Simulation summary

[MACE-MPA-0 (machine-learned potential)] monoclinic ZnCdMg2O4 (Pm, monoclinic): compression modulus = 101 GPa
[MACE-MPA-0 (machine-learned potential)] hexagonal Co3Hf3Ge2Si (P-6, hexagonal): compression modulus = 174 GPa
[EAM (force field)] tetragonal Pt2FeMo (P4/mmm, tetragonal): compression modulus = 201 GPa
[SevenNet-l3i5 (machine-learned potential)] Ta4NbC5 (I4/mmm): compression modulus = 320 GPa
[MACE-MPA-0 (machine-learned potential)] monoclinic Al6Co (C2/m, monoclinic): compression modulus = 103 GPa
[MACE-MPA-0 (machine-learned potential)] Mo3Mn3Pt2 (P-6m2): compression modulus = 169 GPa
[PET-OMAD-S+D3(BJ) (machine-learned potential)] rhombohedral BiSbSe3 (R3m, rhombohedral): compression modulus = 49 GPa
[GFN1-xTB (tight binding)] orthorhombic PbSiGe6 (Amm2, orthorhombic): compression modulus = 58 GPa
[DFT (PBE)] tetragonal WGeSi (I4mm, tetragonal): compression modulus = 196 GPa
[r2SCAN meta-GGA] tetragonal ScTh (P4/mmm, tetragonal): compression modulus = 54 GPa
[MACE-MPA-0 (machine-learned potential)] rhombohedral Cu4Pt (R-3m, rhombohedral): compression modulus = 157 GPa
[PET-MAD-S 1.6 (machine-learned potential)] cubic lead fluoride (Fm-3m, cubic): compression modulus = 74 GPa [lab value: bulk modulus 60.17 GPa (fluorite, 298 K, adiabatic, from single-crystal elastic constants, resonance)]